First-principles data

Experiment gives ZrS3 (P21/m) a density of 3.66 g/cm³ (monoclinic, 298 K). the zirconium sulfide ZrS3 (space group P2_1/m, #11) was studied in optB86b-vdW, where its mass density equals 3.75 g/cm3 and its energy above the lowest-energy combination of other phases equals -104 meV per atom.
The (001) face of platinum zinc phosphide Pt5ZnP (space group P4/mmm, #123) was studied in DFT (r2SCAN), where its work function equals 5.43 eV.
Ir2Pd (space group Immm) was studied in DFT (r2SCAN), where its cell volume per atom equals 14.3 Å³ per atom.
Within RPBE, the (001) surface of stannite Cu2HgGeTe4 (space group I-42m) is found to have a H adsorption energy (RPBE) of 1.12 eV.